Simulation summary

Task: estimate the HSE06+D3(BJ) result for a 2D form of germanium carbide (P2/m) (1 layer).
Answer: E_vac − E_CBM 4.2 eV